{"compound": "reaction Rh(MeCp)* + O* → Rh* + cyclo[C(CH3)(O)CHCHCHCH]* on Rh(211)", "method": "RPBE//rev-vdW-DF2", "remark": "this method puts whole depositions too far uphill", "ΔE_rxn (species adsorbed separately) [eV]": 1.22}
{"compound": "NHNH adsorbed on Ni(111)", "method": "rev-vdW-DF2", "ΔZPE of adsorption [eV]": 0.07, "net QTAIM charge on the adsorbate [e]": -0.50, "change in work function due to adsorption of one adsorbate per 0.85 nm² [eV]": -0.96, "largest harmonic frequency of the adsorbed species [cm-1]": 3315}
{"compound": "monoclinic hafnia", "space_group": "P21/c, no. 14", "system": "H_i–N_i center, net spin 1 μB at charge +3 and 0 μB at charge +2, in a metastable form at charge +2", "method": "DD-r²SCAN", "remark": "the pair isn't bound at some charges; other motions may carry the capture; such barriers missed their lab check, and real ones can be far lower", "Marcus-theory energy barrier to electron capture, initial charge +3 [eV]": 0.63}
{"compound": "reaction AlH(EtCp)* → AlH* + (EtCp)* on Al/Ir-terminated IrAl(110)", "method": "rev-vdW-DF2", "remark": "this method puts whole depositions too far uphill", "ΔE_rxn (species adsorbed separately) [eV]": 0.06}
{"compound": "gas-phase dissociation WCl5(OEt)⁺ → WCl5 + OEt⁺ (rearranged)", "method": "ωB97M-V//ωB97X-D3(BJ)", "remark": "not checked against measurements; the ion is at best metastable", "0 K dissociation energy [eV]": -0.79}
{"compound": "cubic cobalt monosilicide", "space_group": "P213, no. 198", "system": "Co lattice sites left vacant at random, 6.2 per 100 lattice sites, or 12% of the Co sites", "method": "r²SCAN on PBEsol geometries", "density of states at the Fermi level [states/(eV atom)]": 0.26}
{"compound": "the gas-phase dissociative electron attachment e⁻ + InMeI → InMe + I⁻", "method": "B2GP-PLYP-D3(BJ)//ωB97X-D3(BJ)", "remark": "not checked against measurements", "minimum energy thermochemically required for the reaction at 0 K [eV]": -1.22}
{"compound": "the gas-phase dissociation BrCN → CN + Br", "system": "parent molecule: cyanogen bromide", "method": "CCSD(T)//ωB97X-D3(BJ)", "remark": "not checked against measurements", "bond dissociation energy at 0 K [eV]": 3.71}
{"compound": "bilayer of GaSe-type Ga2SSe (Se-Ga-Ga-S from the bottom) on H-MoTe2 in AbA BccB stacking", "system": "sites lettered from the bottom, anions in capitals, strained to a common lattice", "method": "HSE06-D3(BJ) on r²SCAN+rVV10 geometries", "remark": "not checked against measurements", "Δφ (electrostatic potential in vacuum, above minus below) [mV]": -191.0}
{"compound": "Rh/1H-MoSe2 free-standing monolayer with one Se2 double vacancy, both Se atoms of a column removed (one Rh atom)", "system": "where it lands, in a periodic sheet of 79 atoms", "method": "r²SCAN+rVV10", "ε_HOMO relative to E_vac on the atom's side [eV]": -5.25, "LUMO energy relative to the vacuum level on the atom's side [eV]": -4.57}
{"compound": "isolated Mo⁰–Pb⁰ atom pair", "system": "lowest electronic state found, relative to the separate atoms", "method": "scalar-relativistic LDA", "remark": "not checked against measurements", "interatomic potential at 0.9 Å [eV]": 456.8, "interatomic potential at 1 Å [eV]": 288.0}
{"compound": "the gas-phase dissociation IrClBr2 → IrBr2 + Cl", "method": "ωB97M-V//ωB97X-D3(BJ)", "remark": "not checked against measurements", "bond dissociation energy at 0 K [eV]": 2.41}
{"compound": "amorphous SiO2 surface bearing 4.1 OH groups per nm²", "system": "reaction O-H* + O-Sn(NMe2)3* → (O)2Sn(NMe2)2* + HNMe2 (later ligand exchange; following O-H* + Sn(NMe2)4 → O-Sn(NMe2)3* + HNMe2; the grafted Sn is bonded to one O of the surface), 1.45 nm² cell", "method": "RPBE//r²SCAN+rVV10", "remark": "not checked against measurements; one patch of a glass that a learned potential made", "reaction energy ΔE_r to the isolated products [eV]": -0.23, "reaction energy with products still adsorbed [eV]": -0.27, "desorption energy of the gas-phase product [eV]": 0.03}
{"compound": "trigonal ditantalum nitride", "space_group": "P-31m, no. 162", "system": "V_Ta⁰, rich limits set by the pure elements or spontaneous vacancies, ignoring other compounds", "method": "PBEsol on r²SCAN geometries", "remark": "not checked against measurements", "energy of formation at Ta-rich chemical potentials [eV]": 2.77, "energy of formation at N-rich chemical potentials [eV]": 1.18}
{"compound": "tetragonal PTO", "space_group": "P4mm, no. 99", "system": "Sn_Ti", "method": "r2SCAN", "Q_Bader(Sn), q = 0 [e]": 2.54}
{"compound": "c-indium(III) oxide", "system": "C_O, charge +2, atom: In with 4 O at 2.05 to 2.21 Å and 1 C at 2.21 Å, 2.2 Å from the defect", "method": "r2SCAN", "QTAIM atomic charge of In in the ground state [e]": 1.75, "Bader charge difference Δq of In (defective minus pristine crystal) [e]": -0.19}
{"compound": "ceria (cerium dioxide)", "system": "B_Ce", "method": "DD-RSH-CAM", "remark": "r2SCAN misplaces the host's 4f levels; this method missed its lab check", "(3+/-) thermodynamic transition level above the valence band edge [eV]": 1.98, "(3+/-) thermodynamic transition level below the conduction band edge [eV]": 3.16}
{"compound": "monoclinic (P21/c) ZrO2 with Gd on 6.25% of the cation sites and Ta on 6.25% of the cation sites", "system": "stress-free, one quasi-random Zr28Gd2Ta2O64 cell", "method": "r²SCAN+rVV10", "remark": "not checked against measurements", "shortest pseudocubic lattice parameter [Å]": 5.136, "intermediate edge length of the pseudocubic cell [Å]": 5.246, "longest pseudocubic lattice parameter [Å]": 5.291}
{"compound": "wurtzite aluminum nitride", "system": "C_N–Si_Al center, in its lowest form at each charge", "method": "HSE06", "remark": "not checked against measurements", "defect relaxation volume for q = 0 [Å3]": 0.1, "strain derivative of the formation energy in charge state 0 under tensile biaxial strain in the (001) plane [meV/%]": 0, "strain derivative of the defect formation energy for uniaxial stress along [100] (tensile strain positive), charge state 0, minimum over defect orientations [meV/%]": -3, "maximum ∂E_form/∂ε over orientations, uniaxial tension along [100] with lateral relaxation, charge state 0 [meV/%]": 6}
{"compound": "a parallel bilayer of H-MoTe2 in AbA BcB stacking", "system": "at -4% biaxial strain, sites lettered from the bottom, anions in capitals", "method": "rev-vdW-DF2", "remark": "not checked against measurements", "E_VBM − E_vac (top side) [eV]": -4.764, "CBM energy referenced to the top-surface vacuum level [eV]": -4.091}
{"compound": "SiBr2 on the (110) surface of molybdenum", "method": "rev-vdW-DF2", "remark": "this method missed its lab check on binding energies; some starts fell apart, so it may be short-lived", "adsorption free energy in the harmonic approximation at 200 °C and 10 Pa [eV]": -1.99, "adsorption free energy in the harmonic approximation at 300 °C and 10 Pa [eV]": -1.74, "adsorption free energy in the harmonic approximation at 400 °C and 10 Pa [eV]": -1.49}
{"compound": "protonolysis reaction ScCl3 + (CH3)3CNH2 → Sc((CH3)3CNH)Cl2 + HCl in the gas phase", "method": "collision-limit rate theory on CCSD(T)//ωB97X-D3(BJ)", "remark": "the same calculation in ωB97M-V missed its lab check on rates; no saddle was found, and the real rate may be far lower; the pair may be trapped as a complex", "upper bound on log10(k_∞/cm³ molecule⁻¹ s⁻¹) at 100 °C": -21.3, "upper bound on log10(k_∞/cm³ molecule⁻¹ s⁻¹) at 200 °C": -19.0, "upper bound on log10(k_∞/cm³ molecule⁻¹ s⁻¹) at 300 °C": -17.5, "upper bound on log10(k_∞/cm³ molecule⁻¹ s⁻¹) at 400 °C": -16.5}
{"compound": "gas-phase reaction La(SH)3 → La(SH)2 + SH", "method": "PBE0-D3(BJ)", "d_reactant(La-S), leaving ligand [Å]": 2.685, "total Wiberg-Mayer bond order to the leaving ligand": 1.07, "relaxed force constant of the dissociating bond [N/m]": 134, "Q_Bader(L), L = leaving ligand, reactant geometry [e]": -0.65, "vertical electronic dissociation energy (unrelaxed fragments) [kJ mol⁻¹]": 400}
{"compound": "4H-SiC", "space_group": "P63mc", "system": "Fe on C's site, 4H polytype, quasi-cubic (k) C site, charge +2, 2 unpaired electrons, Fe relaxed off the site, no free-carrier scattering, 1e20 defects/cm³, averaged over directions", "method": "r²SCAN + T-matrix and Boltzmann transport", "remark": "this method missed its lab check on dopants that give free carriers; the defect's scattering is probably a little low; leaves out scattering by the defect's spin or reorientation; may not be converged in the phonon mesh", "k_L (T = 200 K) [W/(m·K)]": 268, "k_L (T = 400 K) [W/(m·K)]": 116, "k_L (T = 600 K) [W/(m·K)]": 80.0}